Calculated properties

When NiInSn (P3m1) is calculated with DFT-PBEsol, the formation enthalpy is -0.04 eV/atom.
We ran DFT-PBE on HgZn$_6$Te$_7$ (R3m) and found that its formation enthalpy is -0.41 eV/atom.